Computed values

crystal & system & theory & result \\
\hline
low-cristobalite SiO$_2$(101) (single-silanol coverage: 4.9 nm⁻²) & band of the O-H stretch of hydrogen-bonded OH bonded to Si (the higher in wavenumber of 2 such; one mode per cell) at the reacting site before the step O-Hf(C5H5)(NMe2)2* → O-HfH(C5H5)(NMe2)* + MeN=CH2 (earlier: HfCp(NMe2)3 binds at O-H and loses NMe2 as HNMe2), 1.6 nm² surface cell & r²SCAN+rVV10 & mean bond length ⟨r⟩ of the stretching bonds 0.976 Å; Cartesian interatomic force constant along the bond 43.5 eV/Å²; H···O hydrogen bond distance 2.04 Å \\
H-passivated Si(001)-2×1 & band of the Ge-H stretch of GeH2 bonded to two Si (the lower in wavenumber of 2 such; one mode per cell) at the reacting site before the step H* + H* → H2(g) (with one atom from each of two neighbouring top atoms that aren't dimerised (SiH-H and GeH-H); each site atom also has an outer H), 2.4 nm² surface cell & DFT-PBEsol & mean bond length ⟨r⟩ of the stretching bonds 1.549 Å \\
β-Si$_3$N$_4$(0001) surface terminated with 6.0 NH$_2$ and 6.0 NH per nm² & band of the antisymmetric N-H stretch of hydrogen-bonded NH2 bonded to Si (one mode per cell) at the reacting site before the step N-MoF5* + NH3 → N-MoF4(NH2)* + HF (earlier: MoF6 binds at N-H and loses F as HF; one surface proton had also moved), 1.5 nm² surface cell & rev-vdW-DF2 & mean bond length ⟨r⟩ of the stretching bonds 1.022 Å \\